Simulation summary

[r2SCAN-D4/SMD//B3LYP-D4] aqueous-phase Ge-O bond scission by HF in the SiGe oxide model cluster GeF3-OSiH3, associative alternative to the lowest reaction path identified, at 1 M etchant with 3 more explicit waters (remark: this method missed its lab check; rough, as a constrained structure stands in for a saddle): activation free energy at 25 °C (largest rise from the reactants or any earlier minimum) = 42.1 kJ mol⁻¹
[scalar-relativistic r2SCAN] free pair of neutral oxygen and argon atoms, lowest-energy electronic solution found, classical scattering integral over the repulsive part of the pair potential, Ar impact on O at rest, energy as E_lab (remark: not checked against measurements): −(1/N)(dE/dx)_n at E = 350 eV = 292 eV Å², −(1/N)(dE/dx)_n at E = 1049 eV = 520 eV Å², −(1/N)(dE/dx)_n at E = 3497 eV = 755 eV Å², −(1/N)(dE/dx)_n at E = 10491 eV = 895 eV Å²
[PBE0-D3(BJ)] gaseous RhCp(CO)(CNMe), CNMe: methyl isocyanide: min. d(Rh-C) (central atom–ligand) = 1.829 Å, longest Rh-C bond length, centre to ligand = 2.300 Å, q_IAO of the central Rh = 0.52 e, Bader partial charge on the Rh centre = 0.45 e
[CCSD(T)//ωB97X-D3(BJ)] the gas-phase dissociative ionization e⁻ + FeOCl → FeO + Cl⁺ + 2 e⁻ (remark: not checked against measurements; some of this molecule's thresholds have a large triples correction; a ground state's spin is unsure): thermochemical threshold Eth(0 K) = 17.09 eV
[LAK on r2SCAN geometries] amorphous In-Ga-Zn-O (In:Ga:Zn = 4:2:3), O atom (bonded to 1 In and 2 Ga; 2.95 Å from the defect) at interstitial H (charge +1; as a hydroxyl; nearest metals Ga at 2.5 Å, In at 2.5 Å, In at 2.6 Å, Ga at 2.7 Å and In at 2.8 Å) (remark: such values missed their lab check; a learned potential made the glass): C_Q(¹⁷O) = 5.14 MHz
[DFT (LDA)] wurtzite-structure GaN with 33.3% of its cation sites occupied by Lu, (0001) film, -1% biaxial strain, one Ga32Lu16N48 SQS (remark: not checked against measurements): lattice constant a = 3.294 Å, c = 5.273 Å
[r2SCAN+rVV10] clean β-Si3N4(0001) surface, C atom (bonded to H and 2 C, and to N of the surface) of intact adsorbed RuCp2, θ = 0.67 nm⁻² (remark: the surface is metastable, as it has a lower form; partly dissociated, with a bond stretched by over 18%): bond distance R(C–H) = 1.10 Å, smallest bond length d(C–C) = 1.50 Å, longest C–C bond length = 1.55 Å, bond length between adsorbate C and surface N = 1.45 Å, height relative to the topmost heavy atom of the surface before adsorption = 0.8 Å
[scalar-relativistic ωB97M-V] free pair of neutral scandium and gallium atoms, spin treatment: unrestricted, state: lowest found (remark: unlike r2SCAN's): number of excess majority-spin electrons at a distance of 0.25 Å = 2, number of excess majority-spin electrons at a distance of 2.2 Å = 2
[PBEsol ΔSCF on r2SCAN+rVV10 geometries] (111)-oriented CoSi2 with a bare surface ending in the atomic planes Si, Co, Si, N atom (bonded to 2 H, and to Si and Co of the surface) of intact adsorbed NH2, θ = 0.91 nm⁻² (remark: its lab check passed, but had no case like this): binding energy of the N 1s photoemission line (zero at the Fermi level, calibrated using one measured line) = 398.83 eV
[hybrid DFT (HSE06)] t-HfO2, Ni in an interstitial position (remark: a lower state may be missing; this method missed its lab check on levels): ZPL energy for hole capture by the +1 charge state = 3.66 eV, reorganisation energy λ for hole capture by a centre of charge +1 = 1.48 eV, avg. phonon energy (h⁺ capture at q = +1) = 51 meV, Huang–Rhys factor (lower bound) for hole capture in the +1 charge state = 29.2, classical activation barrier to radiationless hole capture at a centre of charge +1 = 0.81 eV, photoluminescence peak energy for radiative recombination of a valence-band hole with the defect in charge state +1 = 2.18 eV
[r2SCAN+rVV10] W(110) + 28.3 F/nm² (adsorbed on the bare surface), in-plane supercell area: 0.85 nm2 (remark: a rebuilt layer, which a real surface needn't reach; from a provisional projection): ⟨ICOHP⟩ of intact W–W back bonds, before modification, surface W sites taking up 3 added F = -2.60 eV, back-bond strength as mean ICOHP after modification, intact W–W bonds of surface W bonded to 3 added F = -2.43 eV
[r2SCAN+rVV10//rev-vdW-DF2] dissociation of adsorbed MoO2Cl2 into adsorbed MoOCl2 and O on H-precovered Mo(321) (10.8 H atoms per nm²), periodic surface cell of 1.11 square nanometres (remark: the same calculation in rev-vdW-DF2 missed its lab check on clean surfaces' barriers; a pose with a barely broken bond is lower; an adsorbed state may be short-lived; it may split as it lands; the layer rearranges into a higher form than its reference, and a lower one may exist): activation barrier relative to the adsorbed reactant = 0.47 eV
[binary-encounter-Bethe (BEB) theory on Hartree-Fock orbitals with an ωB97M-V threshold] gaseous BaH, name: barium monohydride (remark: not checked against measurements; too low, as an outer core shell is left out): ⟨σ_ion v⟩ for Maxwellian electrons at kT_e = 2 eV = 8.4e-15 m³/s, ⟨σ_ion v⟩ for Maxwellian electrons at kT_e = 3 eV = 2.4e-14 m³/s, ⟨σ_ion v⟩ for Maxwellian electrons at kT_e = 5 eV = 6.3e-14 m³/s, ⟨σ_ion v⟩ for Maxwellian electrons at kT_e = 10 eV = 1.4e-13 m³/s
[PBE0-D3(BJ)//ωB97X-D3(BJ)] dissociation of an isolated WO2I molecule into WO2 and I⁻ upon capture of a free electron (remark: not checked against measurements): thermochemical threshold Eth(0 K) = 0.56 eV
[PBEsol ΔSCF on r2SCAN geometries] GaN, pair made of a F dopant on a N site and an Al dopant on a Ga site, charge +2, atom: Al with 3 N at 1.85 to 1.86 Å and 1 F at 1.88 Å, part of the defect (remark: such values missed their lab check, which had only other elements): Al 2p XPS chemical shift vs. Al on the Ga site (q = 0) = 1.47 eV
[r2SCAN+rVV10 on rescaled rev-vdW-DF2 geometries] substitutional N at the Ti site 0.4 Å below the Si/Ti-terminated TiSi(210) surface, axes b < c < a, N relaxes off the site (remark: the same calculation in rev-vdW-DF2 missed its lab check on pure metals): ΔE_sub (N from NH3(g) − 3/2 H2(g), Ti to Ti(s)) = 3.05 eV, E_seg (vs. equivalent site 5.1 Å deep, negative when this site is preferred) = -1.14 eV